1. ordered Hf0.5Ti0.5TaB2 (Pmm2): DFT (r2SCAN) reflectance (450 nm) 44 %, reflectance (550 nm) 45 %, reflectance (633 nm) 50 %, reflectance (650 nm) 51 %
2. LaZrAu2Ga2 (P-6m2): DFT (r2SCAN) energy of formation -0.79 eV per atom